First-principles data

Q: What does r2SCAN give for CuGeSiP3 [No. 8] (under biaxial strain of -2.25% in the (100) plane, other dimensions fixed)?
A: The computed band gap is 0.00 eV.

Q: What does HISS give for CoFeCrYC [No. 47]?
A: The computed band gap is 0.00 eV.

Q: What does HSEsol give for FeLa2LiO6 [No. 148] (under biaxial strain of -3% in the (11-20) plane, other dimensions fixed) (remark: not the ground state)?
A: The computed band gap is 2.32 eV.

Task: estimate the vdW-DF2 result for Sn2Co [No. 140] (biaxially strained by -0.8% in the (100) plane).
Answer: computed band gap 0.00 eV

Task: estimate the HSE06+D3(BJ) result for C10H24P2O4 [No. 12] (+1% axial strain in the [001] direction).
Answer: computed band gap 4.86 eV

Task: estimate the LDA result for La5RuSe4 [I4/m].
Answer: computed band gap 0.00 eV

Q: What does HSE06 give for Ba2MnZnO2SeS [P3m1] (on the lattice of Sr2MnZnO2SeS)?
A: The computed band gap is 2.16 eV.

Q: What does rVV10 give for C2H4O2SSe [No. 7] (-2% axial strain in the [010] direction)?
A: The computed band gap is 2.77 eV.